Crystal & Case & Method & Remark & Result \\
\hline
Ti(C$_{6}$H$_{6}$)$_{2}$/SiHCl$_{3}$/H$_{2}$ thermal ALD of Ti$_{5}$Si$_{3}$ (dosed in that order) on Si/Ti-terminated Ti$_{5}$Si$_{3}$(0001) & doses: 10 Pa for 2 s then 100 Pa for 10 s then 100 Pa for 10 s, with 5 s purges & a mean-field microkinetic model on optB88-vdW//rev-vdW-DF2 (worse than guessing on published processes) & this model missed its lab check; growth from the precursor alone may be false; the model has no sink for the precursor's carbon, so any that stays limits growth; some by-products' volatility is assumed; no growth of Ti5Si3, with solid TiCl3 favoured; that may be false, as this functional puts deposition too far uphill; the lack of growth may be false, as a ligand can't leave in the model & net Si GPC at 100 °C 0.00 atoms/nm²; net Ti GPC at 100 °C 0.00 atoms/nm² \\
thermal ALD of TiSi2 on Si/Ti-terminated C54-TiSi2(131) (axes a < b < c) from Ti(N(CH3)2)3Cp, then SiCl4, then H2 & doses: 10 Pa for 2 s then 100 Pa for 10 s then 100 Pa for 10 s, with 5 s purges & a mean-field microkinetic model on optB88-vdW//rev-vdW-DF2 (worse than guessing on published processes) & this model missed its lab check; the precursor already loosens a ligand as it lands; the model has no sink for the precursor's carbon, so any that stays limits growth; saturation is unsure, as dense layers rebuild the surface; no growth of TiSi2, with solid SiC favoured; that may be false, as this functional puts deposition too far uphill & net Si GPC at 100 °C 0.00 atoms/nm²; net Ti GPC at 100 °C 0.00 atoms/nm²; net Si GPC at 200 °C 0.0055 atoms/nm²; net Ti GPC at 200 °C 0.00 atoms/nm² \\
thermal ALD of ZrSi2 on Si-terminated ZrSi2(021) (axes c < a < b) from Zr(CH3O)(MeCp)2(CH3), then SiHCl3, then H2 & doses: 10 Pa for 2 s then 100 Pa for 10 s then 100 Pa for 10 s, with 5 s purges & a mean-field microkinetic model on optB88-vdW//rev-vdW-DF2 (worse than guessing on published processes) & this model missed its lab check; the model has no sink for the precursor's carbon, so any that stays limits growth; some by-products' volatility is assumed; saturation is unsure, as dense layers rebuild the surface; no growth of ZrSi2, with solid SiC favoured; that may be false, as this functional puts deposition too far uphill & net Si GPC at 100 °C 0.00 atoms/nm²; net Zr GPC at 100 °C 0.00 atoms/nm²; net Si GPC at 200 °C -0.052 atoms/nm²; net Zr GPC at 200 °C 0.00 atoms/nm² \\